Crystal  Space group  System  Method  min. optical phonon freq. at Γ (imag. as negative) [1/cm]
CdHgS2  P3m1, no. 156  -  PET-OMat-S (machine-learned potential)  32.85
TiSiO4  Cmmm, no. 65  in the unit cell of GeSiO4  PBEsol  113.0
Ga2TeSe  P-6m2, no. 187  pressure: 3 GPa  PET-OMat-S+D3(BJ) (machine-learned potential)  28.84
TaW2  Fmmm, no. 69  biaxially strained by +0.75% in the (001) plane  SevenNet-0 (machine-learned potential)  62.43
WSSe  -  two-dimensional structure  LDA  205.2
TiW  Pm-3m, no. 221  uniaxial [111] strain of +2.4%, laterally clamped  r2SCAN  234.4
LuAuAl  F-43m, no. 216  -  r2SCAN  127.6
YSc2N3  P-3m1, no. 164  +1% axial strain in the [0001] direction  PBEsol  149.9